(100) monoclinic Ni₃GeS₄ surface (space group C2), outermost layer NiGe, subsurface S, from the bulk band edges by r2SCAN -> E_vac − E_CBM 4.48 eV
Lu0.1Bi0.9VO4 (space group I41/a), random alloy by r2SCAN -> avg. NN spacing (Lu–O) 2.35 Å, avg. NN spacing (Bi–O) 2.45 Å
monoclinic InGaZnO₄ (space group P2/m), Ga_Zn-V_O pair, ordered arrangement of the alloy atoms by r2SCAN -> (+3/+1) level relative to the valence band maximum 1.16 eV
(001) monoclinic BaHf(PO₄)₂ surface (space group C2/m), outermost layer half a plane of Ba, subsurface O, from the bulk band edges by r2SCAN -> E_vac − E_CBM -0.96 eV
luzonite-type In₀.₂₅Ga₀.₇₅P (space group P4̄3m), point defect O_P by r2SCAN with HSE06 band edges -> (+1/−1) level relative to the valence band maximum 1.10 eV, (+1/−1) level's depth below the conduction band minimum 0.94 eV
monoclinic Ca₂V₂O₇(O₂) (space group C2/c), (001) surface, outermost layer O, subsurface O, from the bulk band edges by HSE06 -> E_vac − E_CBM 4.32 eV
SrZnF4 (space group I41/a), Sr on Zn's site by r2SCAN with HSE06 band edges -> ZPL position for electron capture by a center of charge +1 5.78 eV, reorganization energy for electron capture by the q = +1 defect 2.91 eV, avg. phonon energy (e⁻ capture at q = +1) 51 meV, lower bound on the HR factor for electron capture at charge +1 57.7, classical NMP barrier (e⁻ capture, initial charge state +1) 0.70 eV, free-to-bound emission peak (radiative electron capture, initial q = +1) 2.86 eV
wurtzite BN, point defect Hᵢ by r2SCAN with HSE06 band edges (remark: further charges may be stable) -> zero-phonon transition energy for hole capture by the q = -1 defect 3.70 eV, relaxation energy for hole capture in charge state -1 1.75 eV, mean energy of the phonons coupled to hole capture by a centre of charge -1 102 meV, Huang–Rhys factor (lower bound) for hole capture in the -1 charge state 17.2, crossing-point barrier for nonradiative multiphonon hole capture by the center in charge state -1 0.54 eV, PL peak position for radiative hole capture by the -1 charge state 1.95 eV
SnSO4 (space group P-1) by HSE06 -> theoretical single-layer band gap 5.70 eV
C10H8CoN14 (space group C2/c) by HSE06 -> theoretical single-layer band gap 3.35 eV
orthorhombic Mg₂Al₄Si₅O₁₈ (space group Cccm), point defect V_Al⁰, 8k site at (0.25, 0.25, 0.25), Al-rich conditions by r2SCAN -> formation energy 13.32 eV
Cr5Al8 (space group R3m), (02-21) surface, ending in Al over 2 Cr by r2SCAN -> vacuum work function 4.46 eV
Ni₀.₅Mn₀.₅O (space group Fm3̄m), random alloy by r2SCAN+U -> average magnitude of the local Mn spin moment (atomic spheres) 4.17 μ_B, average magnitude of the local Ni spin moment (atomic spheres) 1.65 μ_B
SrMg2As2 (space group P-3m1), C on As's site by r2SCAN+rVV10 with HSE06 band edges (remark: further charges may be stable) -> N_unpaired (q = 0) 1, N_unpaired (q = -1) 0.00
Sr₂V₀.₂₅Ir₀.₇₅O₄ (space group I4/mmm), random alloy by r2SCAN+U -> formation energy -2.47 eV/atom
anatase TiO2 (space group I41/amd), Nb on Ti's site by HSE06 -> donor ionization energy (+1/0) 0.00 eV [observed: TiO2 (phase not stated): defect level below the conduction band = 0.2 eV (for Nb, donor, impurity ionisation energy)]
(0001) trigonal Mg₂Al₂Se₅ surface (space group P3̄m1), outermost layer Se, subsurface Al, from the bulk band edges by r2SCAN+rVV10 -> ionisation energy 5.18 eV
TaFeB (space group P-62m), (10-10) surface, ending in TaFeB over Fe by r2SCAN -> vacuum work function 4.55 eV
monoclinic AgCdInSe₃ (space group Cm) by r2SCAN+rVV10 with HSE06 band edges -> p-type limit of E_F − E_V 0.21 eV, n-type pinning energy below the conduction band minimum -0.22 eV
hexagonal V₅Ge₃ (space group P6₃/mcm), point defect Vac_V⁰, 4d site at (1/3, 2/3, 0), V-rich limit by r2SCAN -> unrelaxed defect formation energy 1.87 eV, change in total magnetic moment -1.6 μ_B
SrAg5 (space group P6/mmm), (10-11) surface, ending in half a plane of Ag over Ag and Ag and, on the other side, ending in half a plane of Ag over SrAg2 by r2SCAN -> avg. surface energy γ_s 0.88 J m⁻², mean tensile surface stress τ (in-plane average) 0.7 N/m
(101) orthorhombic YMnAlO₅ surface (space group Pbam), outermost layer half a plane of O, subsurface half a plane of Al, half a plane of Al, YO₄, half a plane of O and 2 Mn, from the bulk band edges by HSE06 -> E_vac − E_CBM 3.81 eV
Sn₀.₂₅Ir₀.₇₅O₂ (space group P4₂/mnm), random alloy by r2SCAN (remark: Its Ir was calculated without spin, though such an ion may have a moment. In our three tests the state with spin was the lower, so these values may be a wrong state's) -> formation energy -1.14 eV/atom
beta-Si₃N₄, P_Si-Ti_Si pair by PBE0 (remark: some electrons of P_Si–Ti_Si(-3) may be the host's own) -> (−2/−3) level relative to the valence band maximum 5.88 eV
hexagonal ScNiSn (space group P6̄2m), dilute Si solute by r2SCAN (remark: it replaces Sn; with a chemical potential of -0.47 eV for the replaced atom) -> solution energy referenced to the solute's elemental chemical potential -0.67 eV
cubic ordered Mg₀.₂₅Hg₀.₇₅Te (space group P4̄3m), point defect Hᵢ by r2SCAN+rVV10 with HSE06 band edges -> (+1/0) level relative to the valence band maximum 0.76 eV, donor ionization energy (+1/0) 0.00 eV
half-Heusler TiPtGe, Geᵢ diffusion, path: the easiest by HSE06 on a learned potential's paths -> migration barrier 1.20 eV
M'-YTaO₄ (space group P2/c), Ta and Y on each other's sites, charge: 0 by r2SCAN -> close anti-site pair energy 2.64 eV
V₀.₂₅Fe₀.₇₅ (space group Im3̄m), random alloy by r2SCAN -> formation energy -0.06 eV/atom
(001) orthorhombic Sn₂(BF₄)F₃ surface (space group Pnma), outermost layer Sn, subsurface F, from the bulk band edges by HSE06 -> E_vac − E_CBM 1.77 eV
Ba3Mg7In4 (space group C2/m), (001) surface, ending in Mg over Mg and Mg by r2SCAN -> vacuum work function 3.54 eV
(111) cubic Ga₈As₇N surface (space group F4̄3m), outermost layer half a plane of Ga, subsurface 3 Ga by r2SCAN -> vacuum work function 3.82 eV